Task: estimate the vdW-DF-C09 result for TiTaNbRu3 in No. 99 (remark: doubtful: it includes the strain energy of another functional's geometry).
Answer: formation enthalpy -0.4 eV per atom

Q: What does DFT-r2SCAN give for Ba2AuAs in No. 166?
A: The formation enthalpy is -1.1 eV per atom.

Q: What does DFT-r2SCAN give for RuNi2Ga3 in P4/mmm?
A: The formation enthalpy is -0.4 eV per atom.

Q: What does r²SCAN+SOC give for RbCaAuS2 in No. 67?
A: The formation enthalpy is -1.4 eV per atom.

Task: estimate the DFT-PBEsol result for CdHf3N4 in Pm-3m.
Answer: formation enthalpy -1.3 eV per atom

Task: estimate the BLYP result for YAu4In in No. 65.
Answer: formation enthalpy -0.5 eV per atom

Q: What does DFT-PBEsol give for Rb2MgI4 in I4/mmm?
A: The formation enthalpy is -1.5 eV per atom.

Task: estimate the SevenNet-l3i5 (machine-learned potential) result for LaAuAs in No. 194 (remark: doubtful: it relaxed to a cell whose proportions differ from the given one's by over 8%).
Answer: formation enthalpy -1.1 eV per atom

Task: estimate the MS2 result for ScCu2GaO4 in No. 164 (remark: doubtful: it includes the strain energy of another functional's geometry).
Answer: formation enthalpy -1.9 eV per atom

Q: What does DFT (LDA) give for Al2InGaTe2SeS in Cm?
A: The formation enthalpy is -0.5 eV per atom.

Task: estimate the WC result for Pt3InC in No. 221.
Answer: formation enthalpy 0.2 eV per atom

Q: What does TM give for Mn4Rh4BiSb3 in P-43m (remark: doubtful: it includes the strain energy of another functional's geometry)?
A: The formation enthalpy is -0.2 eV per atom.

Q: What does DFT-HSE06 give for Zr2MoC in No. 187?
A: The formation enthalpy is -0.2 eV per atom.

Task: estimate the DFT-PBEsol result for KAgTe in No. 189.
Answer: formation enthalpy -0.5 eV per atom

Task: estimate the DFT-r2SCAN result for Rb2LiIrI4Br2 in C2/m.
Answer: formation enthalpy -1.3 eV per atom

Q: What does WC give for Ca2Mg2AsSe2Cl in Imm2 (remark: doubtful: it includes the strain energy of another functional's geometry)?
A: The formation enthalpy is -1.5 eV per atom.

Task: estimate the DFT-HSE06 result for K3RbMg4Bi4 in No. 107.
Answer: formation enthalpy -0.6 eV per atom

Task: estimate the DFT-r2SCAN result for KCs2P in No. 225.
Answer: formation enthalpy -0.2 eV per atom

Q: What does DFT (LDA) give for Ge2SO3 in No. 8 (remark: doubtful: it includes the strain energy of another functional's geometry)?
A: The formation enthalpy is -1.4 eV per atom.

Task: estimate the DFT (LDA) result for CsMg4Bi3 in No. 123.
Answer: formation enthalpy -0.4 eV per atom

Q: What does DFT-PBEsol give for LuTa2Ru3 in No. 123?
A: The formation enthalpy is -0.4 eV per atom.

Q: What does BLYP give for NaIrTe2 in No. 160?
A: The formation enthalpy is -0.4 eV per atom.

Q: What does SevenNet-0 (machine-learned potential) give for VSTe in No. 187 (remark: doubtful: it includes the strain energy of another functional's geometry)?
A: The formation enthalpy is -0.6 eV per atom.

Q: What does PET-OMat-S (machine-learned potential) give for Mo2AlC in R-3m?
A: The formation enthalpy is -0.1 eV per atom.

Q: What does PET-OMat-S (machine-learned potential) give for La2GaAl2Ge in No. 187?
A: The formation enthalpy is -0.7 eV per atom.

Task: estimate the DFT-HSE06 result for InAlSn2 in P4/mmm (remark: doubtful: it relaxed to a cell whose proportions differ from the given one's by over 8%).
Answer: formation enthalpy 0.1 eV per atom

Task: estimate the DFT-PBEsol result for In2GaAlP4 in No. 115.
Answer: formation enthalpy -0.3 eV per atom

Q: What does DFT-PBEsol give for MgSnAsSb in No. 160?
A: The formation enthalpy is -0.2 eV per atom.

Q: What does DFT-HSE06 give for LaAg2Si2 in I4/mmm?
A: The formation enthalpy is -0.5 eV per atom.

Q: What does AM05 give for ordered Ta1.5Nb2.5Au in No. 38 (remark: doubtful: it includes the strain energy of another functional's geometry)?
A: The formation enthalpy is -0.1 eV per atom.

Q: What does optPBE-vdW give for BaZnGa2Al in I-4m2?
A: The formation enthalpy is -0.4 eV per atom.

Task: estimate the DFT-HSE06 result for RhNiP in No. 129 (remark: doubtful: it includes the strain energy of another functional's geometry).
Answer: formation enthalpy -0.8 eV per atom